Computed values

compound  symmetry  theory  B_0 [GPa]
rhombohedral CoNi₄Si₁₀  R3̄m, No. 166  MACE-MPA-0 (machine-learned potential)  174